First-principles data

Compound	Case	Theory	Strain normal to the (0001) plane [%]
hexagonal close-packed Ag	(0001)-plane biaxial strain: -1.5%	DFT-PBEsol	1.242